Calculated properties

HSE06 hybrid DFT run on monoclinic Ga2O3, Cu on the Ga site, site 4i at 0.34 0 0.19 (remark: further charges may be stable) finished: zero-phonon line for electron capture in charge state 0 = 2.16 eV, E_rel (e⁻ capture at q = 0) = 0.95 eV, mean phonon energy ħω for electron capture at q = 0 = 70 meV, Huang–Rhys factor S (lower bound, electron capture, q = 0) = 13.5, classical activation energy for non-radiative electron capture by a centre of charge 0 = 0.39 eV, photoluminescence peak energy for radiative recombination of a conduction-band electron with the defect in charge state 0 = 1.21 eV